Computed values

With DFT-PBEsol, we obtain for rhombohedral Hg5S3Se2 (#160) a formation energy of -0.18 eV/atom.
Calculations on a sheet of TaSe2 (P63/mmc) (1 layer) with PBE+D3(BJ) yield a formation energy of -0.69 eV/atom.
With SCAN, we obtain for rhombohedral CeIr3 (#166) (remark: doubtful: it includes the strain energy of another functional's geometry) a formation energy of -0.69 eV/atom.
With DFT-PBEsol, we obtain for orthorhombic CdZnGeO4 (#51) a formation energy of -1.46 eV/atom.
Calculations on monoclinic PdCd2Al (#6) with DFT (r2SCAN) (remark: doubtful: it includes the strain energy of another functional's geometry) yield a formation energy of -0.27 eV/atom.
With DFT-PBEsol, we obtain for hexagonal PaPt3 (#194) a formation energy of -1.01 eV/atom.
With r2SCAN+rVV10, we obtain for rhombohedral WSTe (#160) (remark: doubtful: it includes the strain energy of another functional's geometry) a formation energy of -0.45 eV/atom.
With PBE+D3(BJ), we obtain for La2O2Se (P-3m1) (remark: doubtful: it includes the strain energy of another functional's geometry) a formation energy of -3.11 eV/atom.